r²SCAN predicts that tetragonal TiNi<sub>15</sub>Sn<sub>4</sub> [P4/mmm] has an atomic volume of 12.3 Å³ per atom.